Bi₃AsSe₆, sheet, +1.2% uniaxial strain along a shortest lattice vector; r2SCAN; electron effective mass: 0.14 m_e
Ag₂CO₃ (P2₁/m, no. 11), +2.4% shear strain between [100] and [010]; PBE+D3; electron effective mass: 0.74 m_e
AlB5N6 (Amm2), at 3 GPa; LDA; electron effective mass: 0.50 m_e
PbAl₂Te₄ (I422, no. 97); PBEsol; electron effective mass: 0.16 m_e